Formula; Symmetry; Functional; Theoretical band gap Eg [eV]
KNbSe₂; P6₃/mmc; MS2; 0.9